{"formula": "Sr2Pd4Ge3Si", "sg": "P-4m2", "case": "Pt substituting for Pd (site 3 of 3), 1 in 16", "xc": "r2SCAN meta-GGA", "a [Å]": 4.370, "length of lattice vector c [Å]": 10.20, "average distance from the impurity site to the 5 nearest atoms [Å]": 2.509, "lattice volume change on a per-atom basis [%]": -0.046}
{"formula": "ZrCuGa", "sg": "Pnma", "case": "Li substituting for Cu, 1 in 8", "xc": "HSE06 hybrid DFT", "substitutional energy [eV]": 0.4}
{"formula": "Sr3YRhO6", "sg": "R-3c", "xc": "HSE06 hybrid DFT", "computed largest energy gap near the Fermi level [eV]": 4.122, "computed HOMO-LUMO energy gap ΔEHL [eV]": 4.122}
{"formula": "RhNi3", "sg": "P6_3/mmc", "xc": "r2SCAN meta-GGA", "computed bandgap [eV]": 0.0}
{"formula": "WCo(11-20)", "sg": "R-3m", "case": "8.0 Å thin film", "xc": "MS0", "computed bandgap [eV]": 0.0}
{"formula": "Mg4SnGe3N8", "sg": "P1", "xc": "DFT (PBEsol)", "average electron effective mass [mₑ]": 0.22}
{"formula": "SrAu2Zn2", "sg": "I4/mmm", "case": "Cd at the Zn position (Cd_{Zn}), x_Cd = 25%", "xc": "DFT-LDA", "mean density of states in a window of roughly ±0.4 eV centred on EF [states/eV per atom]": 0.403}
{"formula": "Ag3AuSe2", "sg": "R32", "case": "Zn at the Au position (Zn_{Au}), 1 of 4 replaced", "xc": "r2SCAN meta-GGA", "substitutional energy [eV]": 0.4}
{"formula": "Hf2ZrSe6", "case": "neutral Se monovacancy (V_{Se}) (next to 2 Hf and 1 Zr) in a sheet, 27 atoms/cell", "xc": "r2SCAN meta-GGA", "vertical distance between the top and bottom atoms [Å]": 3.237, "mean outward displacement of first-shell atoms from the defect site [Å]": 0.332, "greatest distance moved by any host atom [Å]": 0.339}
{"formula": "Sn3Se4", "sg": "R-3m", "case": "neutral Se monovacancy (V_{Se}) (6-fold site), Se-rich limit, 28-atom supercell", "xc": "SevenNet-0 (machine-learned potential)", "remark": "doubtful: it includes the strain energy of another functional's geometry", "formation energy E_f [eV]": 0.9}
{"formula": "TiTa2W4", "sg": "C2/m", "xc": "PET-MAD-S 1.6 (machine-learned potential)", "wavenumber of the lowest-lying optical phonon at the Brillouin zone centre (negative if imaginary) [1/cm]": 94.92}
{"formula": "Ag2HgBr4", "sg": "I-42m", "xc": "HSE06 hybrid DFT", "average volume per atom [Å3/atom]": 34}
{"formula": "ordered W0.5Mo0.5Al", "sg": "P4mm", "xc": "DFT-LDA", "mean density of states in a window of roughly ±0.2 eV centred on EF [states/eV per atom]": 0.477, "average Fermi velocity [10⁵ m/s]": 4.564}
{"formula": "LuInO3", "sg": "Pnma", "case": "Sn substituting for In, 1 in 8", "xc": "HSE06 hybrid DFT", "computed largest energy gap near the Fermi level [eV]": 3.712, "computed HOMO-LUMO energy gap ΔEHL [eV]": 0.000}
{"formula": "Fe4CoAl2", "sg": "R-3m", "xc": "SevenNet-0 (machine-learned potential)", "average volume per atom [Å3/atom]": 12}
{"formula": "Au8AgZn6", "sg": "R-3", "xc": "DFT (PBEsol)", "average volume per atom [Å3/atom]": 17}
{"formula": "Sr4RhAg(010)", "sg": "C2/c", "case": "14.4 Å thin film", "xc": "HSE06 hybrid DFT", "mean density of states in a window of roughly ±0.2 eV centred on EF [states/eV per atom]": 0.562}
{"formula": "Y3AuZn2Ga3", "sg": "P-62m", "xc": "r2SCAN meta-GGA", "average volume per atom [Å3/atom]": 20}
{"formula": "ordered InGaS1.5Se1.5", "sg": "C2", "xc": "r2SCAN meta-GGA", "computed HOMO-LUMO energy gap ΔEHL [eV]": 0.169}
{"formula": "Ti2TaW2Mo4(100)", "sg": "C2/m", "case": "12.7 Å thin film", "xc": "r2SCAN+SOC", "computed bandgap [eV]": 0.0}
{"formula": "FeN4", "sg": "P-1", "case": "(110) surface, 5.3 Å film", "xc": "r2SCAN meta-GGA", "mean NN distance [Å]": 1.417, "vertical distance between the film's topmost and bottommost nuclei [Å]": 4.605, "minimum interatomic distance [Å]": 1.262}
{"formula": "Ba2Ag6In", "sg": "P-3m1", "xc": "r2SCAN-L", "computed bandgap [eV]": 0.0}
{"formula": "bismuth(III) sulfide", "sg": "R-3c", "xc": "DFT-LDA", "formation energy [eV atom⁻¹]": -0.3, "experimental value": "Bi2S3 (Pnma): formation enthalpy = -143.2 kJ/mol"}
{"formula": "Li2TeF6", "sg": "P312", "xc": "SevenNet-l3i5 (machine-learned potential)", "elastic constant C44 [GPa]": 7.72, "ν_VRH": 0.404, "vL (polycrystal) [km s⁻¹]": 3.357, "speed of sound (shear waves, polycrystal) [km s⁻¹]": 1.345, "θD from elastic constants [K]": 194.1}